DFT results

We ran DFT-r2SCAN on the (110) surface plane of half-Heusler ZrCoBi (slab thickness = 6.6 Å) and found that its conduction band minimum below the vacuum level is 3.93 eV.